Computed values

La-Pd-Pt compound LaPd4Pt [Cmmm] by r2SCAN meta-GGA => volume per atom 18.4 Å³/atom
Ag2 F6 Te1 [P42/mnm] by r2SCAN meta-GGA => volume per atom 17.2 Å³/atom
rhodium thorium iodide RhTh2I2 [C2/m] by r2SCAN+rVV10 => volume per atom 33.4 Å³/atom
Ag-Ga-Al compound Ag2Ga4Al [R-3m] by r2SCAN meta-GGA => volume per atom 17.3 Å³/atom
Sr-Cu compound Sr2Cu7 [R-3m] by r2SCAN meta-GGA => volume per atom 16.8 Å³/atom
Nb-W-Sn compound Nb12WSn3 [Pmmm] by r2SCAN meta-GGA => volume per atom 18.4 Å³/atom
Mg-Rh-Au compound Mg4RhAu [C2/m] by r2SCAN meta-GGA => volume per atom 17.8 Å³/atom
magnesium tin antimonide Mg4SnSb [P4/mmm] by r2SCAN meta-GGA => volume per atom 26.2 Å³/atom
sodium thallium mercury chloride NaTlHgCl4 [P21/m] by r2SCAN+rVV10 => volume per atom 27.7 Å³/atom
Br2 Cl1 Na1 Pb1 [Cmcm] by r2SCAN+rVV10 => volume per atom 27.4 Å³/atom
CaTcF6 [P312] by r2SCAN meta-GGA => volume per atom 14.7 Å³/atom
nickel thorium chloride NiTh6Cl15 [Im-3m] by r2SCAN+rVV10 => volume per atom 31.3 Å³/atom
As7 Ge1 Hf4 [Pm] by r2SCAN meta-GGA => volume per atom 18.7 Å³/atom
Se2 Sn3 Te1 [Immm] by r2SCAN+rVV10 => volume per atom 28.5 Å³/atom
6H-Ba3FeRu2O9 by r2SCAN+U => volume per atom 13.4 Å³/atom
manganese vanadium selenide MnV3Se6 [R3] by r2SCAN meta-GGA => volume per atom 20.4 Å³/atom